First-principles data

Within ωB97X-D3(BJ), the reactant complex of the gas-phase ligand exchange Ru(CH3)F4 + Al(CH3)3 → Ru(CH3)2F3 + Al(CH3)2F (quartet) is found to have a Ru-F bond length (bond that breaks during the reaction) of 2.15 Å, a Mayer bond order of the Ru–F bond broken in the reaction of 0.25, an Al-C bond length (bond that breaks during the reaction) of 1.95 Å, a Mayer bond order of the Al–C bond broken in the reaction of 1.10, a d(Ru–C) for the bond formed by the reaction of 3.06 Å and a Ru–C Mayer BO (bond made in the reaction) of 0.05.

The band of the antisymmetric C-H stretch of CH3 bonded to Si (6 modes per cell) at the reacting site after the step O-H* + SiMe3(NMe2) → O-SiMe3* + HNMe2 on α-cristobalite SiO2(101) with 4.9 single silanols per nm² (1.6 nm² cell) was studied in GGA-PBEsol (remark: the product may have lower forms), where its mean length of the bonds involved in the stretch equals 1.104 Å.

Within r²SCAN molecular dynamics, the recoil ejection of Mo from the surface of pristine Mo(100) after an uptake of 2.5 S atoms nm⁻² (θ = 0° kick along the outward normal to Mo, 7.046 eV, anchored by 9 Mo-Mo and 1 Mo-S bonds, 0.98 Å below the highest atom, 0.79 nm² cell, 0 K, single trajectory) is found to have an upward displacement of the Mo atom at 15.13 fs of 0.55 Å, an upward displacement of the Mo atom at 31.7 fs of 1.08 Å, an upward displacement of the Mo atom at 47.5 fs of 1.53 Å, an upward displacement of the Mo atom at 69.68 fs of 2.05 Å, an upward displacement of the Mo atom at 95.03 fs of 2.55 Å and an upward displacement of the Mo atom at 124.76 fs of 3.02 Å.

Within RPBE//rev-vdW-DF2, the reaction HCOOH* → CHOH* + O* on Rh(211) precovered with 1.7 (Cp) per nm² (1.78 nm² cell) (remark: the barrier may be too high, as the path starts above the reactants' lowest state; the search may have missed a lower arrangement of the layer; the clean surface's cell may differ in width) is found to have a transition-state destabilisation relative to the clean surface, both energies referenced to the gas (positive = less stable) of 0.52 eV.

a single Ga adatom on Au(100) was studied in RPBE (remark: the same calculation in r2SCAN+rVV10 missed its lab check on metal adatoms), where its adsorption energy relative to the free atom (negative = bound) equals -2.900 eV.

Within r²SCAN+rVV10, one Ar atom in GeSe in non-crystalline form (lowest-energy interstitial site of one cell, centre 2.19 Å from the nearest pristine host atom, shortest contact with the host Ar···Se 3.14 Å, static configuration) (remark: a learned potential made the glass; bonds of the glass change) is found to have an atoms-in-molecules (AIM) charge on argon of -0.05 e, a maximum displacement d_max of any glass atom of 1.07 Å, a glass strain energy of 0.34 eV and a residual E_strain (gas removed) of 0.07 eV.

The etch step (*C)SiF3 + HF(g) → *CH + SiF4(g) (HF breaking the last Si-C back bond; once the site has reacted with 2 HF) on 4H-SiC(0001), with one H on each top Si atom (0.98 nm² cell) was studied in r²SCAN+rVV10 (remark: this method missed its lab check on barriers; a higher saddle may lie on the way; may include the relief of strain in an etched pit; on the hexagonally stacked one of this polytype's two terraces; other bonds change too; the saddle covers only a later part of the step; the saddle covers only part of the step), where its Ea,rev (from adsorbed products) equals 4.61 eV.

Within RPBE//rev-vdW-DF2, adsorbed CH3NC(CH2)N on the Al/Cu-terminated (001) facet of the η2 phase of CuAl (lattice parameters a > c > b) (remark: the same calculation in rev-vdW-DF2 missed its lab check) is found to have a formation energy referenced to gas-phase CH4, NH3 and H2 of 3.74 eV.

the reactant complex of the gas-phase ligand exchange Sn(N(CH3)2)4 + Zn(C2H5)2 → Sn(N(CH3)2)3(C2H5) + Zn(N(CH3)2)(C2H5) (singlet spin state) was studied in ωB97X-D3(BJ), where its Sn-N bond length (bond that breaks during the reaction) equals 2.03 Å, its Mayer bond order of the Sn–N bond broken in the reaction equals 0.77, its Zn-C bond length (bond that breaks during the reaction) equals 2.01 Å, its Mayer bond order of the Zn–C bond broken in the reaction equals 0.95, its d(Sn–C) for the bond formed by the reaction equals 4.01 Å and its Sn–C Mayer BO (bond made in the reaction) equals 0.00.

An O atom (bonded to 1 In and 2 Zn; 2.73 Å from the defect) at interstitial H (charge -1; as a hydroxyl; nearest metals Zn at 2.5 Å, Zn at 2.5 Å, Zn at 2.5 Å, Zn at 2.8 Å and Ga at 3.2 Å) in amorphous mixed oxide of indium, gallium and zinc in the atomic proportions 1:1:4 was studied in r²SCAN (remark: not checked against measurements; a learned potential made the glass; it may ionize in a larger cell; metals trap two of the electrons, and in HSE06 such forms are almost never as stable as charge +1; without the cell's charged background, about 0.2 eV higher per unit of positive charge; with the core hole its sign may differ), where its initial-state O 1s binding energy relative to the average for oxygen in the defect-free film equals -0.87 eV and its initial-state contribution to the O 1s binding energy shift, referenced to the same atom with no defect present equals -0.25 eV.

the reaction N2O* → N2* + O* on Ru(0001) precovered with 1.9 (MeCp) per nm² (1.59 nm² cell) was studied in rev-vdW-DF2 (remark: this method missed its lab check on clean surfaces' barriers), where its intrinsic activation energy of the surface step, from the adsorbed reactant equals 0.17 eV, its ETS − E(separately adsorbed products) equals 2.90 eV and its TS energy vs. gas-phase reactant equals -1.23 eV.

Within ωB97X-D3(BJ), the gas-phase ligand-exchange reaction ReF6 + AlH(CH3)2 → ReHF5 + Al(CH3)2F is found to have a transition-state entropy at 298 K and 1 bar (relative to the separated reactants, doublet path, step 2 of 2) of -170.8 J/(mol K) and a zero-point contribution to the transition-state enthalpy (relative to the separated reactants, doublet path, step 2 of 2) of 15.0 kJ/mol.